Relaxed structures from a DFT study of the aqueous cleavage of the Si-O bond of Si(OH)-O at a corner of the cube Si8O12, whose other corners bear H (a cluster model of SiO2) by acid hydrolysis with H3O⁺; 3 further explicit waters

They can include metastable forms and fragments. Learned potentials proposed many of the starting structures.

The reactants' complex (17 H, 17 O and 8 Si atoms, charge +1, singlet), relaxed in B3LYP-D4 in a continuum of water:
42
pbc="F F F"
O -2.696 -0.541 -0.931
Si -1.148 -0.716 -0.477
O -0.604 -2.169 -0.958
Si 0.69 -3.165 -1.033
O 1.906 -2.395 -1.798
Si 3.038 -1.222 -1.851
O 3.939 -1.289 -0.493
Si 4.018 -1.148 1.13
O 3.131 -2.338 1.807
Si 1.69 -3.087 1.96
O 1.161 -3.534 0.483
O 0.621 -2.041 2.614
Si -0.167 -0.617 2.514
O 0.919 0.6 2.465
Si 2.146 1.332 1.675
O 3.4 0.296 1.568
O 1.648 1.728 0.172
Si 1.174 1.241 -1.312
O 2.298 0.23 -1.926
O -0.233 0.433 -1.173
O -1.039 -0.592 1.138
O -3.05 1.402 -2.878
O -1.937 3.291 -1.642
O -2.097 2.797 0.804
O -4.035 0.835 0.93
H -3.293 -0.093 -0.269
H 0.331 -4.382 -1.756
H 3.891 -1.407 -3.022
H 5.406 -1.251 1.571
H 1.826 -4.26 2.819
H -1.045 -0.451 3.668
H 2.551 2.535 2.395
H 1.016 2.395 -2.19
H -2.429 4.113 -1.812
H -2.586 1.177 -3.7
H -2.947 0.618 -2.289
H -2.395 2.516 -2.183
H -1.996 3.077 -0.607
H -2.776 2.092 0.94
H -1.265 2.448 1.16
H -4.143 0.369 1.775
H -4.918 1.173 0.708

The products' complex (17 H, 17 O and 8 Si atoms, charge +1, singlet), relaxed in B3LYP-D4 in a continuum of water:
42
pbc="F F F"
O 0.995 3.242 1.254
Si 1.075 1.617 1.356
O 0.28 1.065 0.06
Si 0.118 1.037 -1.567
O 1.567 0.657 -2.211
Si 2.881 -0.314 -2.188
O 2.404 -1.857 -2.413
Si 1.43 -3.065 -1.907
O -0.121 -2.625 -2.151
Si -1.395 -1.686 -1.763
O -0.972 -0.114 -1.935
O -1.812 -1.962 -0.214
Si -1.426 -1.936 1.37
O 0.172 -2.176 1.562
Si 1.651 -2.764 1.225
O 1.668 -3.308 -0.313
O 2.738 -1.562 1.38
Si 3.499 -0.209 0.894
O 3.608 -0.195 -0.732
O 2.607 1.084 1.368
O -1.806 -0.463 1.991
O -3.823 0.808 -1.598
O -3.089 1.484 0.76
O 0.268 1.049 2.662
O -1.758 3.674 0.626
H 1.38 3.811 1.94
H -0.336 2.323 -2.087
H 3.811 0.081 -3.242
H 1.727 -4.285 -2.651
H -2.518 -1.988 -2.645
H -2.203 -2.977 2.047
H 1.996 -3.852 2.138
H 4.829 -0.124 1.488
H -1.06 0.074 2.369
H -4.564 1.343 -1.925
H -2.17 4.343 1.195
H -2.5 2.325 0.73
H -2.595 0.721 1.193
H 0.718 0.901 3.509
H -3.111 0.928 -2.248
H -0.807 3.675 0.868
H -3.356 1.221 -0.196

An intermediate (17 H, 17 O and 8 Si atoms, charge +1, singlet), relaxed in B3LYP-D4 in a continuum of water:
42
pbc="F F F"
O -2.613 0.309 -0.89
Si -1.089 0.102 -0.183
O -0.666 -1.107 -1.273
Si 0.483 -2.155 -1.694
O 1.854 -1.367 -2.118
Si 3.124 -0.404 -1.799
O 3.995 -1.043 -0.573
Si 4.001 -1.585 0.965
O 3.006 -2.872 1.078
Si 1.476 -3.441 1.023
O 0.844 -3.153 -0.448
O 0.589 -2.665 2.154
Si -0.158 -1.251 2.491
O 0.973 -0.124 2.835
Si 2.331 0.675 2.416
O 3.462 -0.403 1.95
O 2 1.677 1.173
Si 1.527 1.854 -0.38
O 2.587 1.071 -1.347
O 0.06 1.196 -0.568
O -1 -0.784 1.188
O -3.365 -1.067 -2.873
O -4.154 2.232 -0.788
O -1.71 1.573 1.088
O -2.167 3.969 -0.022
H -3.292 1.139 -0.786
H 0.032 -2.962 -2.829
H 3.971 -0.275 -2.982
H 5.356 -1.973 1.347
H 1.479 -4.875 1.3
H -1.04 -1.434 3.641
H 2.82 1.448 3.555
H 1.507 3.272 -0.732
H -2.675 -1.69 -3.157
H -4.131 -1.622 -2.652
H -2.892 -0.287 -1.695
H -3.584 3.002 -0.55
H -4.811 2.159 -0.076
H -1.828 2.491 0.722
H -2.487 1.384 1.639
H -1.534 4.244 -0.705
H -2.282 4.741 0.555

An intermediate (17 H, 17 O and 8 Si atoms, charge +1, singlet), relaxed in B3LYP-D4 in a continuum of water:
42
pbc="F F F"
O -1.511 0.868 2.5
Si -0.517 0.465 1.258
O -0.241 1.517 0.044
Si 0.772 2.141 -1.061
O 2.137 1.248 -1.111
Si 2.809 -0.217 -1.359
O 2.243 -0.831 -2.76
Si 1.059 -1.363 -3.744
O -0.012 -0.157 -3.993
Si -0.935 1.015 -3.336
O 0.022 2.051 -2.512
O -1.982 0.34 -2.283
Si -2.481 -0.709 -1.157
O -1.707 -2.118 -1.344
Si -0.48 -3.135 -1.686
O 0.287 -2.609 -3.026
O 0.565 -3.119 -0.432
Si 1.228 -2.065 0.627
O 2.391 -1.21 -0.135
O 0.053 -1.058 1.118
O -2.15 -0.088 0.363
O 1.43 3.508 2.569
O -4.184 -0.197 1.871
O 1.009 0.995 2.123
O 1.931 -0.438 4.071
H -1.087 1.229 3.292
H 1.104 3.533 -0.768
H 4.262 -0.09 -1.418
H 1.62 -1.799 -5.02
H -1.658 1.727 -4.386
H -3.93 -0.898 -1.216
H -0.984 -4.488 -1.902
H 1.808 -2.802 1.747
H 2.658 -1.009 3.773
H 0.6 4.008 2.623
H 1.921 3.921 1.84
H -3.932 0.259 2.692
H -4.939 0.306 1.522
H 1.366 0.44 2.894
H 1.169 1.981 2.305
H 1.262 -1.051 4.418
H -2.976 -0.102 1
